AgCd2GaS4(100) [Pmn21]/TbVO4(100) [I41/amd] interface / r2SCAN+rVV10 / work of separation (WoS) 0.567 J m⁻² / closest atomic contact across the interface 2.28 angstrom / interface dipole potential step ΔV 0.132 eV
Ba3SnO(110) [Pm-3m]/Ta2N(10-10) [P-31m] interface / r2SCAN+rVV10 / work of separation (WoS) 1.47 J m⁻² / closest atomic contact across the interface 2.77 angstrom / work function difference (film minus the substrate) -2.26 eV
CrB(010) [Cmcm]/MoB(001) [I41/amd] interface, lattice match 2 / r2SCAN+rVV10 / work of separation (WoS) 5.64 J m⁻² / closest atomic contact across the interface 1.89 angstrom / work function difference (film minus the substrate) -0.174 eV
InSe(0001) [R3m]/Ba4As2O(001) [I4/mmm] interface / r2SCAN+rVV10 / work of separation (WoS) 0.427 J m⁻² / closest atomic contact across the interface 3.46 angstrom / interface dipole potential step ΔV 1.57 eV
K2S3(110) [Cmc21]/MoTe2(0001) [P63/mmc] interface / r2SCAN+rVV10 / work of separation (WoS) 0.266 J m⁻² / closest atomic contact across the interface 3.32 angstrom / interface dipole potential step ΔV -0.532 eV
SrP(10-10) [P-62m]/BiVO4(11-1) [C2/c] interface / r2SCAN+rVV10 / work of separation (WoS) 1.08 J m⁻² / closest atomic contact across the interface 2.46 angstrom / interface dipole potential step ΔV -1.00 eV
P63/mmc Hf2S(10-10) on Cmc21 BaMgF4(010) / r2SCAN+rVV10 (remark: this method failed a lab check: work of separation) / work of separation (WoS) 0.507 J m⁻²
InGaN2(010) [Pmc21] [wurtzite (10-10)]/Ba4Sb2O(001) [I4/mmm] interface / r2SCAN+rVV10 / work of separation (WoS) 1.63 J m⁻² / closest atomic contact across the interface 2.54 angstrom / interface dipole potential step ΔV 1.28 eV
MgAg(100) [Pm-3m]/Sr3As4(110) [Fdd2] interface / r2SCAN+rVV10 (remark: this method failed a lab check: work of separation) / work of separation (WoS) 1.13 J m⁻²
SrSn(010) [Cmcm]/NiAl(110) [Pm-3m] interface / r2SCAN+rVV10 / work of separation (WoS) 1.24 J m⁻² / closest atomic contact across the interface 2.78 angstrom / work function difference (film minus the substrate) -2.77 eV
Ca(111)/Al-terminated Nb2AlC(0001) / r2SCAN+rVV10 / interfacial cleavage energy 1.83 J m⁻² / work of adhesion (capped at twice the metal surface energy) 1.12 J m⁻² / Young contact angle θ_Y 0 degrees / film–substrate separation 2.49 angstrom
K2HgO2(001) [I4/mmm]/ZnO(11-20) [P63mc] interface / r2SCAN+rVV10 / work of separation (WoS) 0.816 J m⁻² / closest atomic contact across the interface 2.21 angstrom / interface dipole potential step ΔV -4.71 eV